First-principles data

HSE06 ΔSCF on r²SCAN+rVV10 geometries gives a Cl atom (in BCl; bonded to B; accepting an H bond from O) of the adsorbed product of the step O-H* + O-BCl2* → (O)2BCl* + HCl (earlier: BCl3 binds at O-H and loses Cl as HCl) on α-cristobalite SiO2(101) surface with 4.9 single silanol groups per nm² (adsorbate coverage of 0.61 per nm²) (remark: not checked against measurements; the product may have lower forms) a core-level Cl 2p3/2 binding-energy shift (relative to Cl bonded to B in gaseous BCl3) of -1.01 eV.